DFT results

Crystal; Case; Functional; Remark; log10 of the rate constant of the forward reaction in s⁻¹ at 200 °C; log10 of the rate constant of the forward reaction in s⁻¹ at 300 °C; log10 of the rate constant of the forward reaction in s⁻¹ at 400 °C
the reaction Ru(cymene)(tmm)* → Ru(CH2C(CH)CH2)(cymene)* + H* on Ru(0001) precovered with 7.5 NH per nm²; 1.59 nm² cell, cymene: p-cymene, tmm: trimethylenemethane; harmonic transition-state theory on r2SCAN+rVV10//rev-vdW-DF2; "the same calculation in rev-vdW-DF2 missed its lab check on clean surfaces' barriers; the layer has a lower arrangement that the search missed; may be too fast, as any rise to the separated fragments isn't counted"; 6.0; 7.2; 8.0